Simulation summary

[DFT-r2SCAN] amorphous gallium-zinc oxide (1:5 Ga:Zn), O atom (neighbours Ga at 1.81 Å (which has 4 O), Zn at 1.93 Å (3 O), Zn at 2.00 Å (5 O); 2.7 Å from the defect) at interstitial H (charge 0; as H on metal; nearest metals Zn at 1.6 Å, Zn at 1.7 Å, Zn at 2.6 Å, Zn at 2.7 Å and Ga at 3.3 Å) (remark: a learned potential made the glass; the structure isn't a minimum in HSE06; this form is never the stable one in HSE06): isotropic component of the ¹⁷O hyperfine tensor = -15.2 MHz, smallest-magnitude ¹⁷O A-tensor principal component = 0.7 MHz, ¹⁷O hyperfine principal value (intermediate in magnitude) = 0.9 MHz, principal ¹⁷O HFCC (largest in magnitude) = -47.1 MHz
[harmonic transition-state theory on r²SCAN+rVV10//rev-vdW-DF2] reaction Mo((CH3)3CN)(N(CH3)2)2* → Mo(N(CH3)2)2* + (CH3)3CN* on Si-terminated tetragonal MoSi2(112) (remark: the same calculation in rev-vdW-DF2 missed its lab check on barriers; the barrier may be far too high, as the path may not begin at the reactant's lowest pose): decadic logarithm of the forward rate coefficient in s⁻¹ at 200 °C = 2.6, decadic logarithm of the forward rate coefficient in s⁻¹ at 300 °C = 4.4, decadic logarithm of the forward rate coefficient in s⁻¹ at 400 °C = 5.7, log10 of the site-normalized backward rate constant in s⁻¹ at unit coverages, 300 °C = -3.9
[HSE06-D3(BJ)//r²SCAN+rVV10] otherwise H-covered Si(001)-2×1 with rebonded SB steps, reaction Ge2H6(g) → GeH3* + GeH3* (dissociative adsorption) at the two atoms of the upper terrace's last dimer (bare Si and bare Si), 4.73 nm² cell (remark: not checked against measurements): adsorption energy before reaction (negative if bound) = -0.54 eV, best-site reaction energy, separated reactants to product (best of the sites found) = -2.72 eV
[r²SCAN+rVV10 with PBEsol's Born charges and ε∞] rutile TiO2 with 2 Ga for Ti and 1 O vacancy in 8 formula units, lowest arrangement found, stress-free, space group P1, the ideal rutile cell's axes a ≤ b, single domain at 0 K and fixed strain (remark: this method missed its lab check; a very soft mode makes the permittivity uncertain along one axis; functionals disagree on whether it's polar; the cell is polar, so this may be a frozen ferroelectric's response; undoped rutile TiO2 comes out much too soft): ⟨εs⟩ = 172, total (electronic + ionic) dielectric constant along a = 224, static dielectric constant along b = 238, total (ionic + electronic) dielectric constant in the c direction = 54.6
[DFT-PBEsol] wurtzite GaN with Lu on 33.3% of the cation sites, (0001) film at -1% biaxial strain, one quasi-random Ga32Lu16N48 cell, single domain (remark: not checked against measurements): elastic stiffness coefficient c11 (Voigt notation) = 255 GPa, elastic stiffness coefficient c12 (Voigt notation) = 134 GPa, elastic stiffness coefficient c13 (Voigt notation) = 119 GPa, elastic stiffness coefficient c33 (Voigt notation) = 231 GPa, elastic stiffness coefficient c44 (Voigt notation) = 61 GPa
[PBE0-D3(BJ) on r²SCAN+rVV10 geometries] SiBCN (amorphous, 8 at% H, model formula Si₂₈B₂₄N₅₄C₈H₁₀), reaction Si-N + HF → Si-F + H-N of one molecule with one Si-N bond, at one 1.74 Å bond picked as typical, with the attacked Si bonded to 4 N, and the leaving N to 1 B and 2 Si at angles of 116° and 121° to the bond (remark: not checked against measurements; the glass is a bond-switching model; other bonds change too; this glass's gap and easiest reactions may be those of defects): energy of the pre-reaction complex relative to the gas-phase molecule and the bare glass = 0.15 eV
[HSE06 ΔSCF] SiO2 on Si(110) (model 2), mean line of the regular O atoms inside the amorphous SiO2 in a stack (remark: one small model of the interface): EB(O 1s) relative to the Si VBM, calibrated with one experimental line = 532.17 eV
[PBEsol (partly with r²SCAN force constants) + T-matrix and Boltzmann transport] As1 Ga1, Ga-site Ag, charge -2, no free-carrier scattering, 1e20 defects/cm³ (remark: the same calculation in r2SCAN missed its lab check on dopants that give free carriers; the defect's scattering is probably a little low): lattice thermal conductivity κL at 200 K = 30.4 W/m·K, lattice thermal conductivity κL at 400 K = 16.5 W/m·K, lattice thermal conductivity κL at 600 K = 11.3 W/m·K
[rev-vdW-DF2] Ta(CH₃O)₄ surface species on an Al₃Ta(110) slab with aluminum termination (remark: this method missed its lab check): formation energy referenced to solid Ta and gas-phase CH₄, H₂O and H₂ = -1.11 eV
[DFT-HSE06] sinoite (Si₂ON₂), O-site H: distance between H and its nearest neighbor Si in the +1 charge state = 1.70 Å, distance of the H atom from the lattice site, charge +1 = 0.17 Å, distance between H and its nearest neighbor Si in the -1 charge state = 1.56 Å, distance of the H atom from the lattice site, charge -1 = 1.57 Å
[rev-vdW-DF2] Si(CH₃)₂(a) → SiCH₃(a) + CH₃(a), θ-CuAl₂(001), Al termination (remark: this method missed its lab check): barrier height from the adsorbed reactant to the transition state = 0.96 eV
[RPBE + dilute-defect thermodynamics with r²SCAN vibrations] NiSi (Pnma), Si on Ni's site paired with interstitial Ni, lowest such form found (remark: not checked against measurements): log10 of the equilibrium defect concentration per lattice site at 400 °C in the stoichiometric crystal = -16.1, log10 of the equilibrium defect site fraction (per lattice site) at 400 °C, 0.2 at.% Ni excess = -20.7, log10 of the equilibrium defect site fraction (per lattice site) at 400 °C, 0.2 at.% Si excess = -10.8